Computed values

benzene adsorbed on bare TiN(100), undissociated, 0.86 molecules/nm²
functional: r²SCAN+rVV10
min. nonbonded d(C···Ti), C in adsorbate, Ti in surface: 3.15 Å